Calculated properties

| formula | case | functional | remark | ΔE‡ for the hop into a neighboring Ru vacancy [eV] | Ea(vacancy hop) − Ea(Ru self-hop), from barrier difference minus vacancy binding [eV] |
|---|---|---|---|---|---|
| Nb_Ru in a-Ru37Ta37N26 | unweighted average over sites | r2SCAN meta-GGA | not checked against measurements; a learned potential made the glass; some hops end in hardly any well; only 1 site gave a value; sites were chosen for an easy hop of the host's atom | 1.40 | -0.68 |